Calculated properties

r2SCAN+rVV10 run on monoclinic CaH₃SBr₃ (space group No. 8) finished: m*_DOS,h = 7.7 m0, effective DOS Nv (T = 300 K) = 5.4e+20 cm^-3, VB1–VB2 splitting = 0.00 eV
r2SCAN+U+rVV10 run on monoclinic Rb₂CoBr₂F₂ (space group No. 12) finished: Js = 0.21 T
r2SCAN+rVV10 run on triclinic C₆H₁₂N₄OS (space group No. 2) finished: NN H–O separation = 0.99 Å, NN H–N separation = 1.01 Å, NN C–H separation = 1.08 Å, NN C–N separation = 1.29 Å, NN C–S separation = 1.69 Å
r2SCAN meta-GGA run on orthorhombic ScCoH₃ (space group No. 63) finished: mean local plus induced spin moment per Co atom = 0.72 Bohr magnetons
r2SCAN meta-GGA run on orthorhombic Cd₂GeAs₄ (space group No. 62) finished: K/μ = 2.24, P-wave velocity VP = 3.73 km/s, vt = 1.97 km/s, average speed of sound = 2.20 km/s, Debye characteristic temperature = 225 K, minimum lattice thermal conductivity κ_min = 0.50 W/m-K
r2SCAN+rVV10 run on tetragonal AgAuIn₂Se₄ (space group No. 121) finished: Ag-site Vzz = -3.02 ×10²¹ V/m², quadrupole asymmetry parameter for silver = 0.00, In-site Vzz = 1.75 ×10²¹ V/m², quadrupole asymmetry parameter for indium = 0.00, absolute value of the nuclear quadrupole coupling constant of indium = 32.6 MHz, maximum indium nuclear quadrupole resonance (NQR) frequency = 5.43 MHz
r2SCAN+rVV10 run on triclinic BaCeAg₂Cl₈ (space group No. 2) finished: electron effective mass me* along the a direction = 8.3 m0
r2SCAN meta-GGA run on tetragonal Pt₄GeSi (space group No. 123) (remark: metallic, and in good metals electrons carry most of the heat) finished: K/μ = 3.14, P-wave velocity VP = 4.43 km/s, vt = 2.09 km/s, average speed of sound = 2.36 km/s, Debye characteristic temperature = 278 K, minimum lattice thermal conductivity κ_min = 0.75 W/m-K
r2SCAN meta-GGA run on tetragonal ZrPd₆Te (space group No. 123) finished: mean net atomic charge of Zr from Bader analysis = 1.83 e, mean net atomic charge of Pd from Bader analysis = -0.33 e, mean net atomic charge of Te from Bader analysis = 0.16 e
r2SCAN+U run on Na3MnIn3O8 (space group R-3m) finished: CBM effective mass = 1.60 m0
r2SCAN meta-GGA run on tetragonal Ca₂Rh₃IrSi₄ (space group No. 115) finished: hyperbolic window width = 0.00 eV, mean interband ε″ (800–2500 nm) = 40
r2SCAN+U run on MgZn2MnO4 (space group I-42m) finished: ΔHf = -2.06 eV/atom